Simulation summary

Task: estimate the DFT (r2SCAN) result for Al4 Fe3 Mn1 in P4/mmm.
Answer: ε_1 at 633 nm 0.01 and ε_2 at 633 nm 19

Q: What does DFT (r2SCAN) give for TaV2 in P63/mmc?
A: The reflectance at 450 nm is 62 %, the reflectance at 550 nm is 64 %, the reflectance at 633 nm is 61 % and the reflectance at 650 nm is 61 %.

Q: What does DFT (r2SCAN) give for Sc4Ga5Si2 in P2/m?
A: The heat of formation is -0.60 eV per atom.

Task: estimate the DFT (r2SCAN) result for Ba1 O8 P2 Si1 in C2/m.
Answer: electron density-of-states effective mass 0.53 m_0, effective density of states in the conduction band at 300 K 9.8e+18 cm^-3, energy of the next conduction band above the lowest one 1.21 eV, hole effective mass m_p* 2.3 m_0, hole DOS mass m_dh 4.0 m_0 and N_v at 300 K 2e+20 cm^-3

Q: What does r2SCAN+U give for La5CoRe3O16 in P-1?
A: The first-neighbor distance r(Re–O) is 1.90 angstrom, the first-neighbor distance r(Co–O) is 2.08 angstrom and the first-neighbor distance r(La–O) is 2.40 angstrom.

Task: estimate the hybrid DFT (HSE06) result for Ca1 Eu1 I4 in P2/m.
Answer: computed direct band gap 3.07 eV and computed electronic band gap E_g with SOC included 2.79 eV

Q: What does r2SCAN+rVV10 give for N1 Sn2 Sr2 in P2₁/m?
A: The ε_1 at 633 nm is 9.7 and the ε_2 at 633 nm is 11.

Task: estimate the DFT (r2SCAN) result for Ca2Mn2Ni15 in R-3m.
Answer: local magnetic moment on Ca -0.05 μ_B and local magnetic moment on Mn 3.73 μ_B

Task: estimate the r2SCAN+rVV10 result for U3ZrSb5 in P63/mcm.
Answer: computed electronic band gap E_g with SOC included 0.00 eV

Q: What does DFT (r2SCAN) give for Ca3 N5 W3 in P1̄?
A: The heat of formation is -0.74 eV per atom.

Task: estimate the r2SCAN+SOC result for Ba2 Po2 S2 Si1 in P2₁/m.
Answer: spin-splitting energy ΔE (VB) 0.00 meV, α (VB spin splitting) 0.00 eV Å, conduction band spin-splitting energy 0.00 meV and spin-splitting strength α in the conduction band 0.00 eV Å

Task: estimate the DFT (r2SCAN) result for Au3 Ca2 Sn5 in Cmc2₁.
Answer: computed bandgap 0.00 eV

Q: What does r2SCAN+rVV10 shifted to the HSE06 gap give for Ac2 Na3 Pm1 Te6 in C2/m (remark: 4f levels left out)?
A: The computed absorption edge offset above E_g is 0.69 eV, the direct optical absorption onset E_onset at 10 μm⁻¹ is 2.86 eV, the absorption coefficient at 589 nm from direct transitions is 0.00 per μm and the ideal PCE at 0.5 μm absorber thickness (direct transitions only) is 7.2 %.

Q: What does DFT (r2SCAN) give for Al6 Au1 Gd2 Si4 in R3̄m?
A: The ⟨ε_2^inter⟩ (800–2500 nm) is 16.

Task: estimate the hybrid DFT (HSE06) result for Ni8 Pt2 Sn1 in C2/m.
Answer: computed bandgap 0.00 eV

Q: What does r2SCAN+rVV10 give for olivine-type lithium tetraiodozincate?
A: The effective mass of electrons along the crystallographic b axis is 0.51 m_0, the m_e*[001] is 0.83 m_0 and the electron effective mass along the a axis is 1.3 m_0.

Q: What does r2SCAN+U+rVV10 give for Br6 Li1 Rb2 Ti1 in C2/m?
A: The N_v at 300 K is 1.2e+20 cm^-3, the energy offset ΔE to the next same-spin valence band is 1.12 eV and the ΔE to VB top of opposite spin is 1.01 eV.

Task: estimate the DFT (r2SCAN) result for HoMo3B7 in Pnma.
Answer: absorptive part of the interband relative permittivity at 3 eV 18 and absorptive part of the interband relative permittivity at 5 eV 11

Task: estimate the DFT (r2SCAN) result for La2 Pd5 Zn1 in I4mm.
Answer: average atomic basin volume of lanthanum from Bader analysis 20.4 Å3, average atomic basin volume of palladium from Bader analysis 21.0 Å3 and average atomic basin volume of zinc from Bader analysis 15.7 Å3

Task: estimate the r2SCAN+rVV10 result for C₃₄H₂₈CoN₄O₁₀ in P1̄.
Answer: net magnetization 0.04 μ_B/atom

Q: What does DFT (r2SCAN) give for Ga1 Ir1 Ru1 Y2 in Imm2?
A: The average atomic basin volume of yttrium from Bader analysis is 15.4 Å3, the average atomic basin volume of ruthenium from Bader analysis is 24.6 Å3, the average atomic basin volume of iridium from Bader analysis is 27.2 Å3 and the average atomic basin volume of gallium from Bader analysis is 17.5 Å3.

Q: What does DFT (r2SCAN) give for Cr4 Ga6 Se15 in Cm?
A: The occupied Se 4p band center relative to the valence band maximum is -2.88 eV.

Q: What does DFT (r2SCAN) give for Ca1 Sn2 Y2 in P4/mbm?
A: The heat of formation is -0.76 eV per atom.

Task: estimate the DFT (r2SCAN) result for SC16 gallium monoarsenide.
Answer: magnitude of the As quadrupole coupling constant 56.5 MHz and As NQR frequency ν_NQR (highest line) 28.2 MHz

Q: What does DFT (r2SCAN) give for Sn2 Sr1 in P3̄m1?
A: The reflectance at 450 nm is 51 %, the reflectance at 550 nm is 52 %, the reflectance at 633 nm is 50 % and the reflectance at 650 nm is 49 %.

Task: estimate the DFT (r2SCAN) result for CaPd2GaSi in P4/nmm.
Answer: magnitude of the Ga quadrupole coupling constant 14.1 MHz, Ga NQR frequency ν_NQR (highest line) 7.03 MHz, main component V_zz of the EFG tensor at Si -0.86 ×10²¹ V/m² and η_Q(Si) 0.00

Q: What does r2SCAN+rVV10 give for Bi2 Ca1 Zn1 in P4/nmm?
A: The ε_1 at 633 nm is 12 and the ε_2 at 633 nm is 13.

Q: What does DFT (r2SCAN) give for Al8 Ba1 Cu4 in I4/mmm?
A: The distance between nearest copper atoms is 2.58 angstrom, the first-neighbor distance r(Cu–Al) is 2.60 angstrom, the distance between nearest aluminum atoms is 2.67 angstrom and the first-neighbor distance r(Ba–Al) is 3.16 angstrom.

Q: What does r2SCAN+U give for Ba2 Np1 O5 in C2/c?
A: The main component V_zz of the EFG tensor at Ba is 11.8 ×10²¹ V/m², the η_Q(Ba) is 0.23, the magnitude of the Ba quadrupole coupling constant is 67.6 MHz and the Ba NQR frequency ν_NQR (highest line) is 34.1 MHz.

Task: estimate the r2SCAN+rVV10 result for In1 La3 S6 in Cmc2₁.
Answer: hole effective mass along c 1.0 m_0, hole effective mass along the a axis 2.0 m_0 and hole effective mass along the b axis 8.0 m_0

Q: What does r2SCAN+rVV10 give for Ag1 In1 Se3 Zr1 in P2₁/m?
A: The number of electrons in occupied 4d states per Ag atom is 9.7, the occupied Ag 4d band center relative to the valence band maximum is -4.78 eV, the number of electrons in occupied 5s states per In atom is 1.9, the occupied In 5s band center relative to the valence band maximum is -3.48 eV, the number of electrons in occupied 5p states per In atom is 1.0 and the number of electrons in occupied 4d states per Zr atom is 2.7.

Q: What does DFT (r2SCAN) give for CsTl2CdF5 in Immm?
A: The main component V_zz of the EFG tensor at Cs is 7.68 ×10²¹ V/m², the η_Q(Cs) is 0.15, the magnitude of the Cs quadrupole coupling constant is 0.637 MHz, the Cs NQR frequency ν_NQR (highest line) is 0.136 MHz, the main component V_zz of the EFG tensor at Tl is -7.38 ×10²¹ V/m² and the η_Q(Tl) is 0.73.